| compound | symmetry | system | theory | remark | result |
|---|---|---|---|---|---|
| C adsorbed on Ta(110) | - | C at 1.6 at./nm², strongest binding site | BEEF-vdW on rescaled rev-vdW-DF2 geometries | the same calculation in rev-vdW-DF2 missed its lab check on pure metals | adsorption energy (C taken from gaseous CH4 minus 2 H2, negative if exothermic) 0.12 eV |
| fluorinated m-HfO2(-111) slab with 18.3 F atoms per nm² of surface | - | N atom (bonded to 2 C and Hf; one of 2 alike) of intact adsorbed Hf(NMe2)4, θ = 0.76 nm⁻² | r2SCAN+rVV10 | the surface is metastable, as it has a lower form; a bond of the surface opens | shortest bond length N-C 1.45 Å; longest bond length N-C 1.46 Å; bond length N-Hf 1.99 Å; height above the adsorbate-free surface's top heavy atom 2.3 Å |
| aqueous-phase [Ni(C8H4O4)(H2O)5] | - | octahedral, triplet, ligand bound by 1 carboxyl O; ligand, in any protonation state: phthalate | B3LYP-D4/C-PCM with 12 explicit outer waters | - | mean bond length from Ni to the ligand's carboxyl O 2.068 Å; mean bond length from Ni to water 2.095 Å; number of hydrogen bonds donated to the outer waters 6; number of hydrogen bonds accepted from the outer waters 7 |
| low-density a-InGaZnO4 model with ρ = 5.53 g·cm⁻³ | - | In atom (bonded to 6 O; 3.62 Å from the defect) at an O vacancy holding two H (charge +2; as one H on metal and a hydroxyl; the missing O was bonded to 2 In and 2 Zn; nearest metals In at 1.9 Å, In at 2.1 Å, Zn at 2.4 Å, Zn at 3.1 Å and Ga at 3.6 Å) | HSE06 on r2SCAN geometries | such values missed their lab check, which had only other elements; a learned potential made the glass | quadrupole coupling C_Q of ¹¹⁵In 126 MHz |
| an extra Ag atom in hydrogenated amorphous silicon, with 10% H | - | charge 0, mean over cells | PBEsol on r2SCAN geometries | not checked against measurements; a learned potential made the glass; charge or spin leaves the guest in some cells; a saddle is unconfirmed | barrier to migrate 10 Å from its lowest site 1.05 eV |
| amorphous In-Ga-Zn oxide (In:Ga:Zn = 5:1:3) | - | Ga atom (bonded to 5 O; 3.85 Å from the defect) at an O vacancy (charge +2; the missing O was bonded to 1 Ga and 2 Zn; nearest metals Zn at 2.4 Å, Ga at 2.5 Å, Zn at 2.7 Å, Zn at 3.0 Å and Zn at 3.4 Å) | LAK on r2SCAN geometries | such values missed their lab check; a learned potential made the glass; includes a lasting rearrangement of the glass | quadrupole coupling C_Q of ⁷¹Ga -28.8 MHz |
| attack by H2O2, with retention of its O–O bond, that ruptures the Ge–O bond of a GeCl2(OH)-OGeH3 cluster representing GeO2 in aqueous medium | - | 3 added explicit waters, c(etchant) = 1 mol/L, along the associative path | ωB97M-V/SMD//B3LYP-D4 | this method missed its lab check | electronic energy of the product complex relative to the separated reactants -17.8 kJ/mol |
| In-Ga-Zn oxide (amorphous, 1:3:2 metal atomic ratio) | - | O atom (bonded to 2 In and 2 Ga; 2.34 Å from the defect) at an O vacancy holding one H (charge +1; as H on metal; the missing O was bonded to 1 In, 1 Ga and 2 Zn; nearest metals Ga at 1.7 Å, Zn at 2.1 Å, Zn at 2.3 Å, In at 2.8 Å and Ga at 3.5 Å) | HSE06 on r2SCAN geometries | such values missed their lab check; a learned potential made the glass | quadrupole coupling C_Q of ¹⁷O 1.35 MHz |
| pristine Mo(110) | - | reaction MoO2Cl2 → MoOCl2* + O* at a full inhibitor layer of trichloro(propyl)silane (bound by Si(nPr)Cl3 → SiC3H7* + 3 Cl*; 2.0 per nm²), supercell area of 1.54 nm² | rev-vdW-DF2//r2SCAN+rVV10 | not checked against measurements; its electronic state is in doubt; the inhibitors move aside, over an unknown barrier | transition-state energy (relative to the separated reactants) -1.16 eV; shift of the transition-state energy by the inhibitor (inhibited less uninhibited surface, each at its best site) 3.48 eV |
| Br⁻ + Fe channel in DEA to gaseous FeBr | - | - | r2SCAN-D4//ωB97X-D3(BJ) | not checked against measurements; a ground state's spin is unsure | thermochemical threshold energy at 0 K -0.01 eV |
| gaseous OsH3⁻ | - | anion of: osmium trihydride | ωB97M-V//ωB97X-D3(BJ) | a ground state's spin is unsure | ground-state spin multiplicity 3 |
| K3Hg11 | Immm | relaxed using the r2SCAN functional, a the shortest axis and c the longest | LAK | - | ballistic conductance per area (across the (001) plane) 0.233 ×10¹⁵ S/m²; ballistic conductance per area (across the (100) plane) 0.248 ×10¹⁵ S/m²; ballistic conductance per area (across the (010) plane) 0.228 ×10¹⁵ S/m²; ballistic conductance per area (across the (110) plane) 0.247 ×10¹⁵ S/m²; ballistic conductance per area (across the (101) plane) 0.256 ×10¹⁵ S/m²; ballistic conductance per area (across the (011) plane) 0.237 ×10¹⁵ S/m² |